Simulation summary

formula & symmetry & case & functional & remark & result \\
\hline
GaN & - & Ca_Ga-As_N complex, charge +2, spin 1/2, about C1 symmetry, nucleus: N with 4 Ga at 1.94 to 1.97 Å, 3.28 Å from the atom with the most spin & r2SCAN on HSE06 geometries & - & e²Qq/h (¹⁴N) 0.46 MHz; N↑ − N↓ in the atom's Voronoi cell 0.068 electrons \\
NbAl3 & I4/mmm & In on Nb's site & optB86b-vdW on r2SCAN geometries & not checked against measurements & In impurity formation energy, referenced to bulk In and bulk Nb 4.00 eV \\
hydroxylated α-Al2O3(0001), with 15.3 bridging OH per nm² & - & reaction O-H* + LaCp3 → O-La(C5H5)2* + CpH (first ligand exchange), lateral cell size 1.37 nm² & transition-state theory on rev-vdW-DF2//r2SCAN+rVV10 & r2SCAN+rVV10 missed its lab check on barriers & log_10 k(100 °C) for barrier crossing by the adsorbed reactant (k in s⁻¹) -3.2; log_10 k(200 °C) for barrier crossing by the adsorbed reactant (k in s⁻¹) 0.3; log_10 k(300 °C) for barrier crossing by the adsorbed reactant (k in s⁻¹) 2.5; log_10 k(400 °C) for barrier crossing by the adsorbed reactant (k in s⁻¹) 4.1 \\
ZrN (100) surface, bare before adsorption, with 19.1 × 10¹⁴ F atoms/cm² adsorbed & - & reaction HF(g) → F(surface) + 1/2 H2(g), A = 0.84 nm² per surface cell & RPBE//r2SCAN+rVV10 & not checked against measurements; a rebuilt layer, which a real surface needn't reach; the slab may be too thin & mean reaction energy between zero coverage and this coverage -1.21 eV \\
GaP & - & Nb_Ga, charge +1, spin 1/2, about D2d symmetry, nucleus: Ga with 4 P at 2.36 Å, 7.72 Å from the atom with the most spin, mean of 8 alike & PBEsol on HSE06 geometries & the isotropic part lacks core polarization & ⁶⁹Ga isotropic hyperfine coupling 4.84 MHz; b(⁶⁹Ga) (axial hf term, A∥ = a + 2b) 0.29 MHz \\
the second transition state in the aqueous cleavage of the Si-N bond of SiF3-N(SiH3)2 (a cluster model of silicon nitride) by water & - & no further explicit waters, etchant at 1 mol/L, associative path; at this point: H transfer & B3LYP-D4/C-PCM & - & internuclear distance of the scissile Si–N bond to the leaving group 1.895 Å; imaginary frequency (absolute value) 1388 cm^-1 \\
8-formula-unit SrTiO3 perovskite supercell with 6 Ba substituted for Sr and 6 Zr for Ti & - & one quasirandom supercell, relaxed to zero stress, Cm, pseudocubic axes chosen so that a ≤ b ≤ c & r2SCAN+rVV10 & not checked against measurements; the cell is polar, so this may be a frozen ferroelectric's response; omits the quantum motion that keeps real SrTiO3 non-polar; includes local shifts around the defects & P_ionic from formal oxidation states 8.2 μC/cm2 \\
conversion of adsorbed 1,3-cyclohexadiene into cyclo[CH2CHCHCHCHCH]* and H* on Ru(0001) precovered with 2.0 CH2CHCHCH2/nm² & - & 1.02 nm² cell, chd: 1,3-cyclohexadiene & harmonic transition-state theory on RPBE//rev-vdW-DF2 & the barrier may be too high, as the path starts above the reactants' lowest state; may be too fast, as any rise to the separated fragments isn't counted & log10(k_1/s⁻¹), forward step, T = 200 °C 10.0; log10(k_1/s⁻¹), forward step, T = 300 °C 10.5; log10(k_1/s⁻¹), forward step, T = 400 °C 10.9 \\